First-principles data

crystal; space group; method; theoretical energy gap [eV]
Ag4PbSeI4; #156; DFT-r2SCAN; 0.6